We ran hybrid DFT (HSE06) on titanium in an interstitial position (Ti_i) in baddeleyite-type HfO2 (net magnetization 1 μB (q = +1), 0 μB (q = 0)) (remark: the spin is unsure; the host also self-traps holes; such energies were too low in their lab check) and found that its vertical optical emission energy, defect to valence band, charge 0 before capture is 4.13 eV and its vertical hole photoionization energy of the defect in charge state +1 is 5.70 eV.